Crystal; Symmetry; Theory; Energy of formation [eV per atom]
Ga5AlAs6; P31m; PBEsol; -0.32